When a surface O atom (bonded to O and 5 La; 3.5 Å below the adsorbate-free surface's top heavy atom) beside reacted XeF2 (split into Xe (with no bond to the surface) and 2 × F (on La)) on hydroxylated hexagonal La2O3(0001) (10.0 OH/nm²) (coverage 0.83 per nm²) is calculated with r2SCAN+rVV10 (remark: one of several forms of this termination; the surface is metastable, as it has a lower form; other products may be lower), the bond length O-O is 1.46 Å, the shortest bond length O-La is 2.46 Å and the longest bond length O-La is 2.87 Å.
We ran r2SCAN+rVV10 on an O atom (bonded to O, and to Ti of the surface; one of 2 alike) of intact adsorbed O3 on NH/TiN(111) (1 ML, bulk-continuation N sites) (coverage 1.08 per nm²) (remark: an idealized termination; at best metastable, as a reacted form is lower; a bond of the surface opens) and found that its bond length O-O is 1.45 Å, its bond length O-Ti (to the surface) is 1.95 Å and its height above the adsorbate-free surface's top heavy atom is 2.5 Å.